First-principles data

Crystal & System & Functional & Result \\
\hline
Pca2₁ Hf$_{0.5}$Zr$_{0.5}$O$_{2}$ with 3.12% Mg on cation sites, compensated by vacancies on 1.56% of O sites & film orientation (111), 0% biaxial strain, Zr$_{16}$Hf$_{15}$MgO$_{63}$ simulation cell, one quasi-random structure & r2SCAN+rVV10 & mean Bader charge of Mg 1.77 e; mean Bader charge of Hf 2.73 e; mean Bader charge of Zr 2.69 e; mean Bader charge of O -1.36 e \\
Mg-substituted wurtzite ZnO (50% of all cation sites) with substitution limited to every second c-plane cation layer & relaxed lattice, Zn$_{24}$Mg$_{24}$O$_{48}$ simulation cell & r2SCAN+rVV10 & mean Bader charge of Mg 1.73 e; mean Bader charge of Zn 1.27 e; mean Bader charge of O -1.50 e \\
layered hexagonal ZnO doped with 66.7 cat% Mg, held flat & cell and ions relaxed to zero stress, single Mg$_{32}$Zn$_{16}$O$_{48}$ SQS cell & r2SCAN+rVV10 & mean Bader charge of Mg 1.74 e; mean Bader charge of Zn 1.29 e; mean Bader charge of O -1.59 e \\
Pca2₁ Hf$_{0.5}$Zr$_{0.5}$O$_{2}$ with 6.25% Mg on cation sites, compensated by vacancies on 3.12% of O sites & film orientation (111), 0% biaxial strain, Hf$_{15}$Zr$_{15}$Mg$_{2}$O$_{62}$ simulation cell, one quasi-random structure & r2SCAN+rVV10 & mean Bader charge of Mg 1.77 e; mean Bader charge of Hf 2.72 e; mean Bader charge of Zr 2.69 e; mean Bader charge of O -1.37 e \\
monoclinic ZrO$_{2}$, space group P21/c, doped with magnesium (6.25% of cation sites) and containing 3.12% compensating oxygen vacancies & cell and ions relaxed to zero stress, single Zr$_{30}$Mg$_{2}$O$_{62}$ SQS cell & r2SCAN+rVV10 & mean Bader charge of Mg 1.77 e; mean Bader charge of Zr 2.68 e; mean Bader charge of O -1.35 e \\
Mg-doped tetragonal (P42/nmc) ZrO$_{2}$ with Mg on 6.25% of cation sites and compensating vacancies on 3.12% of O sites & epitaxially strained to the (001) plane of the polar phase at -2% biaxial strain, in its own lowest-energy orientation, single Zr$_{30}$Mg$_{2}$O$_{62}$ SQS & r2SCAN+rVV10 & mean Bader charge of Mg 1.77 e; mean Bader charge of Zr 2.69 e; mean Bader charge of O -1.36 e \\
Mg-doped Pbcn HfO$_{2}$ (3.12 cat.% Mg) with compensating O vacancies on 1.56% of O sites & epitaxially strained to the (001) plane of the polar phase at 0% biaxial strain, in its own lowest-energy orientation, single Hf$_{31}$MgO$_{63}$ SQS & r2SCAN+rVV10 & mean Bader charge of Mg 1.76 e; mean Bader charge of Hf 2.74 e; mean Bader charge of O -1.38 e \\
Pca2₁ ZrO$_{2}$ with 3.12% Mg on cation sites, compensated by vacancies on 1.56% of O sites & film orientation (001), +2% biaxial strain, Zr$_{31}$MgO$_{63}$ simulation cell, one quasi-random structure & r2SCAN+rVV10 & mean Bader charge of Mg 1.77 e; mean Bader charge of Zr 2.69 e; mean Bader charge of O -1.35 e \\
layered hexagonal ZnO doped with 75 cat% Mg, held flat & cell and ions relaxed to zero stress, single Mg$_{36}$Zn$_{12}$O$_{48}$ SQS cell & r2SCAN+rVV10 & mean Bader charge of Mg 1.74 e; mean Bader charge of Zn 1.29 e; mean Bader charge of O -1.63 e \\
Pca2₁ HfO$_{2}$ with 9.38% Mg on cation sites, compensated by vacancies on 4.69% of O sites & cell and ions relaxed to zero stress, single Hf$_{29}$Mg$_{3}$O$_{61}$ SQS cell & r2SCAN+rVV10 & mean Bader charge of Mg 1.76 e; mean Bader charge of Hf 2.72 e; mean Bader charge of O -1.38 e \\
antipolar orthorhombic (Pbca) Hf0.5Zr0.5O2 with Mg on 3.12% of the cation sites and compensating vacancies on 1.56% of the O sites & stress-free, one quasi-random Zr16Hf15MgO63 cell & r2SCAN+rVV10 & mean Bader charge of Mg 1.77 e; mean Bader charge of Hf 2.73 e; mean Bader charge of Zr 2.69 e; mean Bader charge of O -1.36 e \\
Pca2₁ HfO$_{2}$ with 6.25% Mg on cation sites, compensated by vacancies on 3.12% of O sites & film orientation (001), +2% biaxial strain, Hf$_{30}$Mg$_{2}$O$_{62}$ simulation cell, one quasi-random structure & r2SCAN+rVV10 & mean Bader charge of Mg 1.77 e; mean Bader charge of Hf 2.73 e; mean Bader charge of O -1.38 e \\